First-principles data

InSiTe (R-3m), O on Te's site, in the growth that favours it most by r²SCAN+rVV10 with HSE06 band edges -> formation energy with the Fermi level at midgap 1.78 eV
SrBiO2Br (Cmcm), O vacancy by r²SCAN with HSE06 band edges (remark: further charges may be stable) -> charge-state transition level (2+/0) referenced to the VBM 2.06 eV, charge-state transition level (2+/0) under the CBM 2.19 eV, charge-state transition level (0/−) referenced to the VBM 3.91 eV, charge-state transition level (0/−) under the CBM 0.34 eV
Y4Ag2GaAl (R-3m, rhombohedral), (0001)-oriented surface, top layer Ag, then Y and, on the other side, top layer Y, then Ga by r2SCAN -> average surface energy 1.17 J/m², half the trace of the mean surface stress tensor (tensile positive) 1.2 N/m
cebaite-(Ce) (Ba3Ce2(CO3)5F2), (001)-oriented surface, top layer 2 O, then BaC, from the bulk band edges by HSE06 -> E_vac − E_CBM 0.15 eV